Crystal & Space group & Case & Method & Remark & Result \\
\hline
aqueous half-reaction [FeCl4]⁻ + e⁻ ⇌ [FeCl4]²⁻ & - & - & ωB97M-V/SMD//B3LYP-D4 with 12 explicit outer waters & the method's mean absolute error on like measurements is 0.19 V & standard reduction potential vs. SHE 0.95 V \\
substitutional Ge at a lattice site 0.8 Å below the stepped Ru(10-15) surface & - & - & BEEF-vdW on rescaled rev-vdW-DF2 geometries & the same calculation in rev-vdW-DF2 missed its lab check on pure metals & energy to replace one ruthenium atom with germanium using the elemental solids as reservoirs -1.26 eV; ΔE_seg (this site minus the equivalent site at 3.9 Å depth) -1.43 eV \\
gallium(III) nitride & - & antimony atom occupying a nitrogen lattice site, charge +2, spin 1, about C1 symmetry, nucleus: Ga with 3 N at 1.89 to 1.92 Å and 1 Sb at 2.47 Å, 2.47 Å from the atom with the most spin & DFT-HSE06 & the ground state is unsure; the isotropic part lacks core polarization & isotropic hyperfine parameter a(⁶⁹Ga) -43.9 MHz; ⁶⁹Ga anisotropic hyperfine parameter b (A∥ = a + 2b) 12.4 MHz \\
W(CO)6 adsorbed on bare Cu(111) & - & coverage 1.14 per nm², intact & r2SCAN+rVV10 & at best metastable, as a reacted form is lower in r2SCAN+rVV10 & shortest O-Cu bond length between adsorbate and surface 2.38 Å; shortest C-Cu bond length between adsorbate and surface 1.97 Å; largest change in W–C bond distance upon adsorption 0.163 Å; largest change in C–O bond distance upon adsorption 0.040 Å \\
polar orthorhombic (Pca21) ZrO2 with Sb on 18.8% of the cation sites and compensating vacancies on 4.69% of the O sites & - & stress-free, one quasi-random Zr26Sb6O61 cell, lowest unconstrained path found for polarization reversal in 32 formula units & r2SCAN+rVV10 & - & transition-state cell volume normalized per cation site 34.71 Å^3; theoretical band-gap energy (at the transition state) 2.51 eV \\
RuF5* + Al* → RuF4* + AlF* on Al-terminated RuAl(100) & - & - & harmonic transition-state theory on optB88-vdW//rev-vdW-DF2 & the same calculation in rev-vdW-DF2 missed its lab check on barriers; the saddle is only one stage's, and another may be higher; DFT didn't follow the whole path & log10 k_fwd (s⁻¹ per site, unit coverages) at 200 °C 9.7; log10 k_fwd (s⁻¹ per site, unit coverages) at 300 °C 10.2; log10 k_fwd (s⁻¹ per site, unit coverages) at 400 °C 10.6; log10(k_rev/s⁻¹) at 300 °C, per site at unit coverages -7.0 \\
interstitial oxygen in amorphous indium gallium zinc oxide (In:Ga:Zn = 5:1:6) & - & site forming a peroxide in charge state 0, one O bonded to Ga (1.88 Å) and Zn (1.98 Å), the other to two Zn (1.98 and 2.01 Å), Fermi level at the CBM, relative to ½O2 & DD-PBE0 & a learned potential made the glass; not checked against measurements, and a related check on crystals missed; a single hole may be bound too weakly; one site in one model; includes a lasting rearrangement of the glass & defect formation energy, q = -1 0.10 eV \\
loss of one H atom from adsorbed CHNH to the Al/Rh-terminated RhAl(110) surface, leaving HCN* and H* & - & - & harmonic transition-state theory on r2SCAN+rVV10//rev-vdW-DF2 & the same calculation in rev-vdW-DF2 missed its lab check on barriers; further bonds break past the saddle & base-10 logarithm of the forward reaction rate constant in s⁻¹ at 200 °C -0.9; base-10 logarithm of the forward reaction rate constant in s⁻¹ at 300 °C 1.8; base-10 logarithm of the forward reaction rate constant in s⁻¹ at 400 °C 3.7; log10(k_rev/s⁻¹) at 300 °C, per site at unit coverages 0.2 \\
gas-phase dissociative electron attachment e⁻ + WEtCl5 → WEtCl4⁻ + Cl & - & - & PBE0-D3(BJ)//ωB97X-D3(BJ) & not checked against measurements & thermochemical threshold Eth(0 K) -0.85 eV \\
reaction Ru(acac)(CO)2* → Ru(CO)2* + acac* on Ru/Si-terminated CsCl-type RuSi(110) & - & acac: acetylacetonate & rev-vdW-DF2 & this method puts whole depositions too far uphill & surface reaction energy ΔE, each adsorbate in its own cell 0.44 eV \\
gas-phase reaction AlF(OH)2 → Al(OH)2 + F & - & - & a collision-limit estimate on r2SCAN-D4//PBE0-D3(BJ) & not checked against measurements & log10 k∞ (s⁻¹), upper bound, 200 °C -53.5; log10 k∞ (s⁻¹), upper bound, 300 °C -41.2; log10 k∞ (s⁻¹), upper bound, 400 °C -32.6 \\
hydroxylated ZnO (wurtzite) (0001), 5.6 bridging OH/nm^2 & - & reaction O-H* + InEt3 → O-InEt2* + C2H6 (first ligand exchange), slab model with a 1.08 nm² lateral cell & HSE06-D3(BJ)//r2SCAN+rVV10 & not checked against measurements; the polar slab has an unscreened field & adsorption energy of the reactant before it reacts (negative values mean binding) -1.99 eV; energy of the separated products relative to the separated reactants -2.14 eV; reaction energy ΔE, separated reactants → separated products, at the most favorable site found -2.42 eV; reaction energy from separated reactants to adsorbed products, before desorption -2.55 eV; ΔE_des of the gaseous product 0.40 eV \\
gaseous Se(SiH3)2 & - & name: bis(silyl)selenium & r2SCAN-D4//ωB97X-D3(BJ) & not checked against measurements; the ion is at best metastable & EA_adiab 0.20 eV; E(neutral) − E(anion) at the anion's equilibrium geometry 1.94 eV \\
the aqueous cleavage of the Si-C bond of Si(OH)3-CH2SiH3 (a cluster model of SiC or SiCO) by water & - & no further explicit waters, etchant at 1 mol/L, an alternative to the lowest path found, dissociative path & ωB97M-V/SMD//B3LYP-D4 & this method missed its lab check & Gibbs free energy of activation ΔG‡ at 25 °C for the greatest climb from the reactants or any previously reached minimum 218.9 kJ/mol \\
polar orthorhombic (Pca21) HfO2 with Si on 3.12% of the cation sites and Sn on 3.12% of the cation sites & - & stress-free, one quasi-random Hf30SiSnO64 cell & DFT-HSE06 & not checked against measurements & theoretical band-gap energy (counting any defect levels) 5.74 eV \\
dissociative ionization of gas-phase ZrCl2I by electron impact to give ZrCl2⁺ + I + 2e⁻ & - & - & B2GP-PLYP-D3(BJ)//ωB97X-D3(BJ) & not checked against measurements & thermochemical threshold Eth(0 K) 11.14 eV \\
second transition state in the aqueous cleavage of the Si-N bond of Si(NHSiH3)F2-NHSiH3 (a cluster model of silicon nitride) by F⁻ & - & 3 further explicit waters, etchant at 1 mol/L, associative path; at this point: 2 H transfers & B3LYP-D4/C-PCM & - & r(Si–N_leaving) 1.821 Å; imaginary-mode frequency νi (magnitude) 1024 cm⁻¹ \\
electron-induced heterolytic cleavage Si(SiH3)F → Si(SiH3)⁺ + F⁻ in the gas phase & - & - & r2SCAN-D4//ωB97X-D3(BJ) & not checked against measurements & thermochemical threshold Eth(0 K) 10.46 eV \\
amorphous form of InGaZnO4 & - & Ga atom (bonded to 4 O; 3.80 Å from the defect) at an O vacancy (charge 0; the missing O was bonded to 3 In and 1 Ga; nearest metals In at 1.5 Å, In at 2.1 Å, Ga at 2.5 Å, In at 2.8 Å and Ga at 3.5 Å) & HSE06 on r2SCAN geometries & such values missed their lab check; a learned potential made the glass & ⁷¹Ga QCC (C_Q) 10.9 MHz \\
amorphous In-Ga-Zn oxide (In:Ga:Zn = 10:1:1) & - & O atom (of a hydroxyl; neighbours In at 2.18 Å (which has 5 O), In at 2.19 Å (5 O); H at 0.982 Å; 0.98 Å from the defect) at interstitial H (charge +1; as a hydroxyl; nearest metals In at 2.6 Å, In at 2.6 Å, In at 3.0 Å, In at 3.1 Å and In at 3.2 Å) & LAK ΔSCF on r2SCAN geometries & a learned potential made the glass; includes a lasting rearrangement of the glass; without the cell's charged background, about 0.2 eV higher per unit of positive charge & O 1s core-level shift (CLS) from the mean O binding energy in the pristine film 1.26 eV \\
zinc-blende SiGe & F-43m & C on Si's site next to interstitial H, an ordered alloy, charge 0, spin 1/2, about C3v symmetry, nucleus: Si with 4 Ge at 2.35 to 2.40 Å, 2.35 Å from the atom with the most spin, mean of 3 alike & r2SCAN on HSE06 geometries & the isotropic part lacks core polarization & Si-29 contact hyperfine constant 11.7 MHz; axial spin-dipolar term b of the ²⁹Si A-tensor (A∥ = a_iso + 2b) 0.81 MHz \\
monoclinic hafnium dioxide & - & tungsten atom occupying a hafnium lattice site, charge state +2, free-carrier scattering neglected, defect concentration 1×10²⁰ cm⁻³, lattice parameters a < b < c & PBEsol (partly with r2SCAN force constants) + T-matrix and Boltzmann transport & the same calculation in r2SCAN missed its lab check on dopants that give free carriers; the defect's scattering is probably a little low; the change in the bonds probably reaches beyond the atoms calculated; the host's anharmonic force constants fit less well than usual & κL along a at 300 K 12.1 W/(m K); lattice thermal conductivity along the b axis at 300 K 13.9 W/(m K); κph (⊥ ab, T = 300 K) 10.5 W/(m K) \\
Gd in place of Hf at the 180° domain wall on (010) in polar orthorhombic (Pca21) HfO2 & - & with the tetragonal pattern reversed and the polar layers in register, which is locally Pbca, charge -1, defect at (0, 0, 0) of the non-polar parent's cell, one defect per 53 Å² of wall, wall moving with oxygen crossing the cation plane & r2SCAN on r2SCAN+rVV10 geometries & not checked against measurements; uncorrected for its images' field, which can attract the wall & domain-wall step barrier through the defect, easier direction 0.937 eV; energy barrier for the domain wall to step through the defect in the harder direction 0.985 eV; Ea for domain-wall motion past the defect (overall, easy direction) 0.937 eV; overall migration barrier of the domain wall past the defect in the harder direction 0.990 eV \\
amorphous In-Ga-Zn-O (In:Ga:Zn = 1:1:2) & - & O atom (neighbours Ga at 1.84 Å (which has 4 O), Zn at 2.06 Å (5 O), Zn at 2.08 Å (5 O), Zn at 2.15 Å (4 O)), pristine, quenched model 3, 1 eV broadening, energies calibrated against the measured ZnO peak & LAK with a full core hole on r2SCAN geometries & not checked against measurements; a learned potential made the glass & absolute height of the 1st of 2 peaks in the oxygen K-edge absorption spectrum 1.13 Mb; O K-edge XAS peak cross-section (peak 2 of 2) 0.63 Mb \\